Calculated properties

formula & space group & case & method & remark & work function [eV] \\
\hline
LiCrRu$_{2}$ (110) & Fm$\bar{3}$m & 10.3 Å thick & r²SCAN & doubtful & 3.84 \\